Computed values

## MgO (Fm-3m), Ga on Mg's site next to Sc on Mg's site, charge +1, spin 1/2, about C2v symmetry, nucleus: O with 5 Mg at 2.07 to 2.13 Å and 1 Ga at 2.17 Å, 2.17 Å from the atom with the most spin, mean of 2 alike
PBEsol on HSE06 geometries results
remark: this charge is never the stable one
¹⁷O hyperfine coupling (A<sub>xx</sub> + A<sub>yy</sub> + A<sub>zz</sub>)/3: -110 MHz
electron–nuclear dipolar coupling constant T for ¹⁷O (A∥ = A<sub>iso</sub> + 2T): -10.6 MHz
oxygen-17 quadrupole coupling constant (QCC): -1.46 MHz
Voronoi atomic spin population ρ: 0.078 electrons

## reaction Ir(cod)(Cp)* → Ir(cyclo[CCH2CH2CHCHCH2CH2CH])(Cp)* + H* on Ir(211) precovered with 5.5 H per nm², 1.82 nm² cell, cod: 1,5-cyclooctadiene
rev-vdW-DF2 results
remark: the barrier may be far too high, as the path may not begin at the reactant's lowest pose
r(C···H) of the scissile bond in the transition structure: 1.56 angstrom
imaginary frequency of the transition state (magnitude, rigid slab): 663 cm-1
Bader charge on the adsorbate in the transition state (net): 0.14 e
E<sub>ZPE</sub>(TS) − E<sub>ZPE</sub>(IS): -0.14 eV

## MoO<sub>2</sub>* scission to MoO* + O* on Si-terminated Mo<sub>3</sub>Si (110) precovered by 11.8 O nm⁻², A = 1.35 nm²
rev-vdW-DF2 results
remark: this method missed its lab check on clean surfaces' barriers; the surface itself rearranges; the layer rearranges into a higher form than its reference, and a lower one may exist; the layer has a lower arrangement that the search missed
activation energy from the adsorbed reactant: 1.37 eV

## subsurface interstitial F under the Si-terminated hexagonal MoSi2(10-11) surface, 1.4 F atoms/nm², most stable site 2.15 to 4.3 Å deep
RPBE on rescaled rev-vdW-DF2 geometries results
remark: the same calculation in rev-vdW-DF2 missed its lab check on pure metals; metastable, as a structure with a displaced host atom lies lower
energy of absorption per F atom from HF gas, releasing ½ H<sub>2</sub> gas (negative for exothermic uptake): 3.93 eV
E − E(F on surface): 4.94 eV

## wurtzite aluminum nitride (P6<sub>3</sub>mc, no. 186), cobalt substitutional on aluminum, RTA at 300 K, q = +1, S = 5/2, n<sub>def</sub> = 1×10²⁰ cm⁻³, without phonon–carrier scattering
PBEsol (partly with r2SCAN force constants) + T-matrix and Boltzmann transport results
remark: the same calculation in r2SCAN missed its lab check on dopants that give free carriers; the defect's scattering is probably a little low; leaves out scattering by the defect's spin or reorientation
frequency below which phonons contribute 50% of κ<sub>L</sub>: 3.4 THz
mean free path below which phonons carry 50% of the heat: 470 nm

## cubic diamond (carbon), carbon self-interstitial paired with a substitutional tin impurity, charge -2, Cs symmetry, local vibrational mode: the 5th highest of 6 found about its light atoms, mostly of atoms other than the defect's C
r2SCAN meta-GGA results
remark: the defect has a further local mode, which wasn't calculated
mode kinetic energy fraction on the top contributor of 3 nearby C atoms: 0.16
fraction of the mode's kinetic energy on a nearby C atom (2nd largest contribution among 3 such atoms): 0.15
modal kinetic energy fraction (one C at 1.38 Å from the defect C): 0.14
modal kinetic energy fraction (one C at 1.32 Å from the defect C): 0.08
modal kinetic energy fraction (one C at 1.37 Å from the defect C): 0.07
fractional contribution of the defect's carbon atom to the kinetic energy of the mode: 0.03

## 4H-SiC(1-100)/SiO<sub>2</sub> interface structure, O atom (bonded to 1 C at 1.13 Å; bonded to the added C; 2.1 Å into the amorphous SiO2 from the interface) at interstitial C (charge 0; 1.0 Å into the amorphous SiO2 from the interface) in a stack
HSE06 ΔSCF results
remark: atoms' shifts narrowly missed their lab check; one small model of the interface; includes a wider rearrangement of the stack; atoms move off their sites
O 1s XPS peak shift toward higher binding energy from the average position inside the amorphous SiO<sub>2</sub> before the defect is introduced: 2.19 eV

## tetragonal (P42/nmc) HfO2 with Sc on 6.25% of the cation sites and Mo on 3.12% of the cation sites, stress-free, one quasi-random Hf29Sc2MoO64 cell
r2SCAN+rVV10 results
Z*(Sc), mean: 4.03 e
Z*(Hf), mean: 5.29 e
Z*(Mo), mean: 5.83 e
Z*(O), mean: -2.62 e

## Mg/Cu(100), single adatom at a close-packed step
transition-state theory on r2SCAN+rVV10 results
remark: this method missed its lab check on barriers
downhill hop rate across the step edge, per path, 25 °C: 3300 s⁻¹
downhill hop rate across the step edge, per path, 100 °C: 240000 s⁻¹
downhill hop rate across the step edge, per path, 250 °C: 3e+07 s⁻¹
downhill hop rate across the step edge, per path, 400 °C: 4.5e+08 s⁻¹

## α-cristobalite SiO2(101) with 4.9 single silanols per nm², reaction O-H* + Si2Cl6 + NH3 → O-Si(SiCl3)Cl2* + NH3·HCl (first ligand exchange; SiCl3 = trichlorosilyl), 1.63 nm² cell
r2SCAN+rVV10 results
remark: the saddle covers only part of the step
calculated E<sub>gap</sub> (thin slab, incl. surface states, TS): 5.15 eV

## SiF<sub>3</sub>-NHSiF<sub>3</sub> + H2O reaction in aqueous solution (Si–N cleavage, silicon nitride cluster model), associative pathway in pure water, 3 extra explicit H2O
PBE0-D3(BJ)/SMD//B3LYP-D4 results
remark: this method missed its lab check
free energy of the pre-reaction complex with respect to the isolated reactants at 25 °C: 18.4 kJ mol⁻¹
ΔG of TS1 for Si-O bond formation at 25 °C with respect to the separate reactants: 26.4 kJ mol⁻¹
ΔG for forming the first intermediate, an adduct, from the separate reactants at 25 °C: -13.8 kJ mol⁻¹
Gibbs energy ΔG of the 2nd intermediate (addition complex) relative to the infinitely separated reactants at 25 °C: -19.5 kJ mol⁻¹
G(TS3, 2 H transfers) − ΣG(isolated reactants) at 25 °C: 12.2 kJ mol⁻¹
free energy of adduct intermediate IM3 with respect to the isolated reactants at 25 °C: -6.6 kJ mol⁻¹

## HfO<sub>2</sub> (amorphous), one triplet O2 molecule, TS at the bottleneck of a single cell, center 1.52 Å from the nearest atom of the guest-free glass, closest contact d(O···O) = 2.11 Å
r2SCAN+rVV10 results
remark: a learned potential made the glass; bonds of the glass change; the search can miss sites where the gas takes an electron or reacts; for the intact gas, which may also react with the glass; the gas only turns or shifts at the saddle; the gas is partly an ion, which semilocal DFT favours; some of the gas's spin passes to the glass; a lower path may be missing
highest harmonic vibrational wavenumber of the guest in the rigid glass: 1050 cm-1
2nd largest harmonic wavenumber of the guest species with the host immobilized: 460 cm-1
3rd highest harmonic vibrational wavenumber of the guest in the rigid glass: 370 cm-1
ω<sub>harm</sub> of the guest (4th highest mode, fixed host): 340 cm-1
ω<sub>harm</sub> of the guest (5th highest mode, fixed host): 260 cm-1

## ZB indium phosphide, osmium substitutional on indium, charge +1, atom: P with 1 Os at 2.27 Å and 3 In at 2.64 Å, 2.3 Å from the defect
r2SCAN meta-GGA results
P Bader charge q (ground state): -0.55 e
Bader charge difference Δq of P (defective minus pristine crystal): 0.27 e

## atomic F adsorbed on Si-terminated tetragonal WSi2(112) precovered with 14.5 Si per nm², 1.24 nm² cell
r2SCAN+rVV10//rev-vdW-DF2 results
remark: the same calculation in rev-vdW-DF2 missed its lab check on clean surfaces; the surface itself rearranges; the search may have missed a lower arrangement of the layer
adsorption energy (negative values indicate binding): -5.51 eV
change in adsorbate binding energy from the clean surface (positive = weakened, negative = strengthened): 0.10 eV

## pristine Pt(111), ordered monolayer of the phosphonic acid C6H7O3P (R-PO(OH)2 → RPO3H* + ½ H2, R = phenyl), 4.28 × 10¹⁴ molecules/cm², 2 per cell
BEEF-vdW on rev-vdW-DF2 geometries results
remark: this kind of calculation missed its lab check; such changes were mostly too negative
work function shift ΔΦ on coating: -2.00 eV

## interstitial O near the interface of amorphous HfO2 on amorphous InGaZn4O7, 2.4 Å into the amorphous HfO2 from interface 1, bonded to 3 Hf + 1 O at charge +2, bonded to 4 Hf at charge -2
r2SCAN meta-GGA results
remark: one site in one model; a metastable level in HSE06; the glass itself may hold the carrier; includes a wider rearrangement of the stack; the defect moves or rebonds away from this site; not converged with the cell's size; the same calculation in HSE06 missed its lab check
-1/-2 CTL referenced to the VBM of amorphous InGaZn<sub>4</sub>O<sub>7</sub>: 0.55 eV

## TiN(111)/o-Hf<sub>0.5</sub>Zr<sub>0.5</sub>O<sub>2</sub>/TiN(111) capacitor, Ti atom (bonded to 3 N at 2.09 to 2.13 Å and 2 O at 2.11 to 2.27 Å; bonded to the added O; in the electrode's outer plane that the polarization points towards) at interstitial O (1.4 Å outside the electrode's outer plane that the polarization points towards) in a stack
PBEsol ΔSCF on r2SCAN geometries results
remark: atoms' shifts narrowly missed their lab check; one small model of the interface; the stack's own moments are left out
Ti 2p3/2 CEBE (zero at E<sub>F</sub>, scale calibrated to one measured line): 455.18 eV
E<sub>B</sub>(Ti 2p) − mean E<sub>B</sub>(Ti 2p, defect-free electrode interior): -0.38 eV
Ti 2p binding energy shift due to initial-state effects, relative to the line averaged over the electrode interior before the defect is introduced: -0.38 eV
final-state contribution to the Ti 2p core-level shift relative to the mean line inside the electrode without the defect: 0.00 eV

## CF<sub>2</sub> adsorbed on fluorinated hexagonal La<sub>2</sub>O<sub>3</sub>(0001) with 15.0 F per nm², non-dissociative adsorption, θ = 0.83 nm⁻²
r2SCAN+rVV10 results
remark: one of several forms of this termination; the surface is metastable, as it has a lower form
min. d(C–La), adsorbate C to surface La: 2.89 angstrom
largest change in C–F bond distance upon adsorption: -0.015 angstrom

## amorphous indium gallium zinc oxide with an atomic ratio of In:Ga:Zn = 4:2:3, O atom (bonded to 1 In, 1 Ga and 1 Zn; to 1 In, 2 Ga and 1 Zn without the defect; 2.73 Å from the defect) at an O vacancy holding two H (charge 0; as two H on metals; the missing O was bonded to 1 In, 1 Ga and 2 Zn; nearest metals Ga at 1.6 Å, Zn at 1.9 Å, In at 2.5 Å, Zn at 2.7 Å and Zn at 3.4 Å)
r2SCAN meta-GGA results
remark: such values missed their lab check; a learned potential made the glass
¹⁷O quadrupole coupling C_Q (eQV_zz/h): 4.48 MHz
quadrupolar asymmetry parameter η<sub>Q</sub>: 0.22

## aqueous [VO<sub>2</sub>F<sub>2</sub>(OH)]²⁻/[VOF<sub>2</sub>(OH)<sub>2</sub>]²⁻ couple with H⁺ uptake
r2SCAN-D4/SMD//B3LYP-D4 with 12 explicit outer waters results
remark: the method's mean absolute error on like measurements is 0.30 V
standard reduction potential vs. SHE: 0.28 V

## gaseous TaCl4(OtBu), name: (tert-butoxo)tetrachlorotantalum
G0W0@ωB97X-D3(BJ)//ωB97X-D3(BJ) results
remark: not checked against measurements
binding energy of the occupied level numbered 1 from the HOMO, degenerate sets counted once: 10.7 eV
binding energy of the occupied level numbered 2 from the HOMO, degenerate sets counted once: 11.0 eV
binding energy of the occupied level numbered 3 from the HOMO, degenerate sets counted once: 11.3 eV
binding energy of the occupied level numbered 4 from the HOMO, degenerate sets counted once: 11.3 eV
binding energy of the occupied level numbered 5 from the HOMO, degenerate sets counted once: 11.7 eV
binding energy of the occupied level numbered 6 from the HOMO, degenerate sets counted once: 12.5 eV

## amorphous In-Ga oxide (In:Ga = 1:2), O atom (bonded to 1 In and 2 Ga; 3.57 Å from the defect) at interstitial H (charge +1; as a hydroxyl; nearest metals Ga at 2.3 Å, Ga at 2.4 Å, In at 2.5 Å, Ga at 3.0 Å and In at 3.0 Å)
r2SCAN meta-GGA results
remark: such values missed their lab check; a learned potential made the glass
¹⁷O quadrupole coupling C_Q (eQV_zz/h): 5.78 MHz
quadrupolar asymmetry parameter η<sub>Q</sub>: 0.15

## a-InGaZnO<sub>4</sub> model prepared by cooling at 270 K/ps, O atom (bonded to 2 In, 1 Ga and 1 Zn; 3.07 Å from the defect) at an O vacancy (charge +2; the missing O was bonded to 1 In and 2 Ga; nearest metals Ga at 2.0 Å, In at 2.1 Å, In at 2.8 Å, Ga at 3.0 Å and Ga at 3.1 Å)
HSE06 on r2SCAN geometries results
remark: such values missed their lab check; a learned potential made the glass
¹⁷O quadrupole coupling C_Q (eQV_zz/h): 4.29 MHz

## amorphous In-Ga-O with In:Ga = 3:1, 54 In atoms, quenched sample no. 6, free of defects
HSE06 on r2SCAN geometries results
remark: such values missed their lab check, which had only other elements; a learned potential made the glass
all-site mean magnitude of C_Q (e²qQ/h) for ¹¹⁵In: 213 MHz
magnitude of the ¹¹⁵In quadrupole coupling constant C_Q averaged over the 25 atoms with 5 O nearest neighbors: 248 MHz
magnitude of the ¹¹⁵In quadrupole coupling constant C_Q averaged over the 27 atoms with 6 O nearest neighbors: 176 MHz